At the r²SCAN+rVV10 level, NHS2O4Cl2 (P21/c) shows a formation energy per atom of -0.78 eV atom⁻¹.
At the r2SCAN meta-GGA level, HoNiSn (Pnma) shows a formation energy per atom of -0.71 eV atom⁻¹.
At the r2SCAN meta-GGA level, LiCmSiO4 (P2_1/c) shows a formation energy per atom of -3.13 eV atom⁻¹.
At the r²SCAN+rVV10 level, Na3Pm3HfS8 (R-3m) shows a formation energy per atom of -2.03 eV atom⁻¹.
At the r2SCAN meta-GGA level, Fe8Si (I4/mmm) shows a formation energy per atom of -0.04 eV atom⁻¹.
According to r2SCAN meta-GGA, Ag2(NO3)Br (Pnma) has a formation energy per atom of -0.34 eV atom⁻¹.
At the r²SCAN+rVV10 level, C8H7CoNO5 (P-1) shows a formation energy per atom of -0.55 eV atom⁻¹.
According to r2SCAN meta-GGA, Mg5Pd4Zn4 (I4/m) has a formation energy per atom of -0.46 eV atom⁻¹.
According to r2SCAN meta-GGA, YAu3Si2 (C2/m) has a formation energy per atom of -0.51 eV atom⁻¹.
At the r²SCAN+rVV10 level, C6H8Cl2N4S2 (P2_1/c) shows a formation energy per atom of -0.22 eV atom⁻¹.
According to r2SCAN meta-GGA, NbCrPd6 (P4/mmm) has a formation energy per atom of -0.33 eV atom⁻¹.
According to r2SCAN meta-GGA, Hf3AlC2 MAX phase has a formation energy per atom of -0.90 eV atom⁻¹.
At the r2SCAN meta-GGA level, Mn3Ni (Pmmn) shows a formation energy per atom of -0.15 eV atom⁻¹.
According to r²SCAN+rVV10, Tl3ErSc2Se6 (C2/m) has a formation energy per atom of -1.50 eV atom⁻¹.
At the r2SCAN meta-GGA level, Y5Si2Bi (I4/mcm) shows a formation energy per atom of -0.80 eV atom⁻¹.
At the r2SCAN meta-GGA level, Li3ScTi2S6 (P-1) shows a formation energy per atom of -1.74 eV atom⁻¹.